{"compound": "Be3MgSeTe3", "space_group": "R3m", "system": "-1.6% uniaxial strain along [0001]", "method": "PBEsol", "E_strained − E_unstrained [meV atom⁻¹]": 2.079, "stress along the uniaxial loading direction (positive for tension) [GPa]": -1.798}
{"compound": "Na₂PdH₆", "space_group": "Fm3̄m", "system": "+3% strain along the [001] axis, no transverse cell relaxation", "method": "PET-MAD-S 1.6 (machine-learned potential)", "E_strained − E_unstrained [meV atom⁻¹]": 1.408, "stress along the uniaxial loading direction (positive for tension) [GPa]": 1.363}
{"compound": "NiAs-type MgTe", "space_group": "P63/mmc", "system": "+3% shear strain between [1-100] and [11-20]", "method": "rev-vdW-DF2", "E_strained − E_unstrained [meV atom⁻¹]": 1.357, "shear stress [GPa]": 0.624}
{"compound": "pyrite-type SnO₂", "space_group": "Pa3̄", "system": "+1.5% shear, axes [110] and [001]", "method": "PBEsol", "E_strained − E_unstrained [meV atom⁻¹]": 0.862, "shear stress [GPa]": 1.652}
{"compound": "zinc-blende CdSe", "space_group": "F-43m", "system": "+1% biaxial strain in the (110) plane", "method": "LDA", "E_strained − E_unstrained [meV atom⁻¹]": 1.301, "average of the two in-plane principal stresses (tension taken as positive) [GPa]": 0.851}
{"compound": "antifluorite K₂Te", "system": "under uniaxial strain of +3% in the [001] direction", "method": "SCAN", "E_strained − E_unstrained [meV atom⁻¹]": 1.680, "stress along the uniaxial loading direction (positive for tension) [GPa]": 0.550}
{"compound": "CuBC₄N₄", "space_group": "P4̄3m", "system": "under uniaxial strain of -4.5% in the [001] direction", "method": "BLYP", "E_strained − E_unstrained [meV atom⁻¹]": 1.664, "stress along the uniaxial loading direction (positive for tension) [GPa]": -0.672}
{"compound": "Ca₂V₂O₇", "space_group": "P1̄", "system": "(001)-plane biaxial strain: +2%", "method": "SevenNet-l3i5 (machine-learned potential)", "E_strained − E_unstrained [meV atom⁻¹]": 4.816, "average of the two in-plane principal stresses (tension taken as positive) [GPa]": 2.724}